Computed values

trigonal Sr3Au4In2Ga2 [P-3m1, No. 164] was studied in DFT (r2SCAN), where its DOS at E_F equals 0.53 per eV per atom.